Crystal & System & Functional & Remark & Result \\
\hline
amorphous SiO2 with 4.1 OH per nm² & band of the Si-O stretch of O bonded to Hf and Si (mixed with the bend of OH bonded to Si; motion of the slab's own bonds; the lower in wavenumber of 2 such; 2 modes per cell) at the reacting site after the step O-H* + O-Hf(NEtMe)3* → (O)2Hf(NEtMe)2* + HNEtMe (earlier: Hf(NEtMe)4 binds at O-H and loses NEtMe as HNEtMe), 1.5 nm² cell & rev-vdW-DF2 & not checked against measurements; one small patch, and a learned potential made the glass; the product may have lower forms & infrared intensity I$_⊥$ (per cell, field perpendicular to the surface plane) 10 km/mol \\
4H-SiC & Sc$_\text{Si}$-P$_\text{Si}$, most favourable atomic arrangement for each defect charge & HSE06 & not checked against measurements & relaxation volume in charge state +1 with the Fermi level at the valence band maximum 6.3 Å^3; charge-state +1 relaxation volume, Fermi level pinned to the conduction band edge 6.7 Å^3; linear strain dependence of the formation energy under in-plane biaxial tension on (001), defect charge +1, Fermi level pinned at the valence band edge -256 meV/%; minimum ∂E$_{form}$/∂ε over orientations, uniaxial tension along [100] with lateral relaxation, charge state +1, Fermi level at E$_v$ -123 meV/%; formation energy change per unit tensile strain under [100] uniaxial stress, highest value over orientations, q = +1, E$_F$ at the valence band maximum -84 meV/% \\
cation–anion codoped Pca2₁ Hf$_{0.5}$Zr$_{0.5}$O$_2$ (La on 6.25% of cation sites, H on 3.12% of anion sites) & unstressed, one Hf$_{15}$Zr$_{15}$La$_2$O$_{62}$H$_2$ SQS, +P to −P along the lowest unconstrained path located, 32 f.u. switched & GGA-PBEsol & not checked against measurements & energy barrier to polarisation reversal, ΔE$_b$ 40.1 meV per formula unit \\
Zr diffusion along the Σ5 (210)[001] symmetric tilt grain boundary in fcc Al & - & r²SCAN & this method missed its lab check & ΔE for moving the solute from its most stable bulk Al site to the segregation site (negative = downhill) -0.60 eV \\
SiHMe3 adsorbed on hydroxylated wurtzite ZnO(0001), with 5.6 bridging OH per nm² & molecularly adsorbed at 0.92 per nm² & r2SCAN+rVV10 & not checked against measurements; the slab has an unscreened polarization field; at best metastable, as a reacted form is lower in r2SCAN+rVV10 & adsorption energy (negative if bound) -0.57 eV \\
interstitial H near the interface of SiO2 on relaxed Si0.75Ge0.25(001) & 5.8 Å into the amorphous SiO2 from interface 2, bonded to 1 O at charge +1, bonded to 1 Si at charge -1, Fermi level at the VBM of Si0.75Ge0.25, against H2 molecules & HSE06 & one site in one model; its depth differs with its charge; not checked against measurements & ΔE$_f$, charge state +1 1.23 eV; ΔE$_f$, charge state -1 2.26 eV \\
amorphous indium gallium zinc oxide with an atomic ratio of In:Ga:Zn = 4:1:1 & O atom (bonded to 4 In; to 2 In and 1 Ga without the defect; 1.73 Å from the defect) at an O vacancy (charge +2; the missing O was bonded to 4 In; nearest metals In at 2.0 Å, In at 2.3 Å, In at 2.5 Å, In at 2.6 Å and In at 3.1 Å) & LAK on r2SCAN geometries & such values missed their lab check; a learned potential made the glass; includes a lasting rearrangement of the glass & ¹⁷O quadrupole coupling C_Q (eQV_zz/h) 3.46 MHz \\
CH$_2$C(ads) → CH$_2$(ads) + C(ads) on mixed-terminated (Al/Ru) RuAl(110) & - & harmonic transition-state theory on rev-vdW-DF2 & this method missed its lab check on barriers & log10 k$_f$(200 °C) in s⁻¹ -4.3; log10 k$_f$(300 °C) in s⁻¹ -1.3; log10 k$_f$(400 °C) in s⁻¹ 0.8; log10 of the reverse reaction rate per site in s⁻¹ at unit coverages and 300 °C -0.6 \\
interstitial H atom diffusing along the (10-11) twin boundary of WC-prototype TaN & - & r²SCAN & not checked against measurements & migration barrier along [1-210] 2.53 eV; migration barrier along [10-1-2] 3.31 eV; migration barrier along the easiest direction, referenced to bulk 0.39 eV; migration barrier in the easiest direction minus the bulk's, plus the segregation energy -0.79 eV \\
gallium zinc oxide (amorphous, 1 Ga per 1 Zn) & O atom (bonded to 4 Zn; 3.63 Å from the defect) at interstitial H (charge -1; as a hydroxyl; nearest metals Zn at 2.5 Å, Zn at 2.6 Å, Zn at 3.0 Å, Ga at 3.0 Å and Zn at 3.2 Å) & LAK on r2SCAN geometries & such values missed their lab check; a learned potential made the glass; metals trap two of the electrons & ¹⁷O quadrupole coupling C_Q (eQV_zz/h) 1.86 MHz \\
otherwise clean InN(10-10) surface & reaction Ga(CH3)3(g) + NH2* → NH(Ga(CH3)2)* + CH4(g) (exchange with a surface group; the two bonds swap partners) at a surface In atom, adjacent N-H group, surface supercell of 1.61 nm² & r2SCAN+rVV10 & the surface rearranged as it relaxed & QTAIM (Bader) charge of the reacting N atom at the transition state -1.39 e; QTAIM (Bader) charge of the reacting H atom at the transition state 0.37 e; QTAIM (Bader) charge of the reacting Ga atom at the transition state 1.45 e; QTAIM (Bader) charge of the reacting C atom at the transition state -0.41 e \\
single-layer MoS$_2$ loaded with 1.4 nm⁻² of added H & recoil ejection of H from the surface, topmost H, bonded to 1 surface S atom, initial velocity along the outward normal, 1.40 nm² supercell, T = 0 K & PBEsol on r2SCAN geometries & not checked against measurements & frozen-geometry removal energy E$_{rem}$ of neutral H 1.34 eV \\
zincblende BP & In$_\text{B}$, electrically neutral & HSE06 (partly with r2SCAN force constants) + T-matrix & not checked against measurements; from a small supercell, whose images affect the defect strongly & frequency of the lowest phonon-scattering resonance, sharp or broad, determined from scattering phase shifts 3.4 THz \\
the reaction N2O* → NO* + N* on Mo(110) precovered with 1.8 CH2CHCHCH2 per nm² & 1.12 nm² cell & rev-vdW-DF2 & the layer has a lower arrangement that the search missed; the layer rearranges into a higher form than its reference, and a lower one may exist & N–N distance at the transition state (breaking bond) 1.79 Å; modulus of the imaginary harmonic frequency of the transition structure on a rigid slab 371 cm-1; total net Bader charge of the adsorbed species in the TS geometry -1.80 e; zero-point energy correction to the forward activation energy -0.03 eV \\
wurtzite AlN with Mg on 16.7% of the cation sites and Si on 16.7% of the cation sites & (0001) film at 0% biaxial strain, one quasi-random Al32Mg8Si8N48 cell & r2SCAN+rVV10 & - & average Bader charge per Mg atom 1.70 e \\
a single Mn adatom at an A step (with a square microfacet) of Re(0001) & - & r2SCAN+rVV10 & this method missed its lab check on barriers; functionals disagree on its spin & hopping activation energy on the upper side of the step, on the terrace 0.049 eV; barrier to adatom hopping along the ascending step edge, on the lower terrace side 0.419 eV; step-descent barrier by hopping, from the upper step edge 0.394 eV; Ehrlich-Schwoebel (ES) barrier, hopping mechanism, as descent saddle minus terrace saddle 0.433 eV; activation energy for step descent via the exchange mechanism, starting at the upper edge 0.847 eV; Schwoebel barrier for exchange at the step edge (descent saddle less terrace saddle) 0.886 eV \\
single Pd adatom at a triangular-microfacet step edge (B step) on the (111) face of Pt & - & GGA-PBEsol & - & distance to the closest Pt atom at the foot of the step 2.57 Å; Bader partial charge at the base of the step 0.11 e; size of the Hirshfeld local spin moment at the step foot 0.00 μ_B \\
substitutional carbon (C_O) with additional hydrogen near the a-SiO$_2$/a-InGaZnO$_4$ heterointerface & 2.5 Å from interface 2 on the amorphous InGaZnO$_4$ side & HISS & one site in one model; includes a wider rearrangement of the stack; an unsure charge correction; its depth differs with its charge; not checked against measurements & binding energy of H relative to a free H atom (positive if bound), charge state +3 before and after binding 3.70 eV \\
amorphous indium gallium zinc oxide with an atomic ratio of In:Ga:Zn = 5:1:6 & O atom (bonded to 3 In and 1 Zn; 3.76 Å from the defect) at an O vacancy holding one H (charge -1; as H on metal; the missing O was bonded to 1 In and 2 Zn; nearest metals Zn at 1.9 Å, Zn at 2.0 Å, In at 2.4 Å, In at 2.7 Å and Zn at 2.8 Å) & HSE06 on r2SCAN geometries & such values missed their lab check; a learned potential made the glass; metals trap two of the electrons, and in HSE06 such forms are almost never as stable as charge +1 & ¹⁷O quadrupole coupling C_Q (eQV_zz/h) 1.33 MHz \\
hexagonal GeO$_2$ & Pt$_\text{Ge}$ & HSE06 & - & spectral width of the emission at T = 300 K (h⁺ capture, initial q = -1) 0.66 eV \\
amorphous indium gallium zinc oxide with an atomic ratio of In:Ga:Zn = 2:1:2 & O atom (bonded to 2 In and 1 Ga; 3.34 Å from the defect) at an O vacancy holding two H (charge 0; as two H on metals; the missing O was bonded to 3 In and 1 Zn; nearest metals In at 2.0 Å, Zn at 2.1 Å, In at 2.2 Å, In at 2.3 Å and Zn at 3.6 Å) & r²SCAN & such values missed their lab check; a learned potential made the glass & ¹⁷O quadrupole coupling C_Q (eQV_zz/h) 5.20 MHz; quadrupolar asymmetry 0.41 \\
HCl* → Cl* + H*, RhAl(110), Al/Rh-terminated, 8.9 O·nm⁻² pre-adsorbed & A = 1.01 nm² & harmonic transition-state theory on optB88-vdW//rev-vdW-DF2 & the same calculation in rev-vdW-DF2 missed its lab check on clean surfaces' barriers; the saddle has no imaginary mode on a rigid slab; the surface itself rearranges; may include a further rebuilding of the surface; any barrier to entering the layer is left out & log10 of the unblocked reaction probability per gas-surface encounter at 300 °C (no blocking by the layer) -0.1 \\
the reactant complex of the gas-phase protolysis In(CH3)F2 + HF → InF3 + CH4 & singlet & ωB97M-V//ωB97X-D3(BJ) & not checked against measurements & enthalpy relative to the separated reactants at 298 K -60.9 kJ/mol \\
hydroxylated hexagonal La2O3(0001), with 10.0 OH per nm² & band of the bend of OH bonded to Hf and two La (the highest in wavenumber of 4 such; one mode per cell) at the reacting site before the step O-HfCl3* + H2O → O-HfCl2(OH)* + HCl (earlier: HfCl4 binds at O-H and loses Cl as HCl), 1.2 nm² cell & rev-vdW-DF2 & not checked against measurements; one of several forms of this termination & infrared intensity I$_⊥$ (per cell, field perpendicular to the surface plane) 68 km/mol \\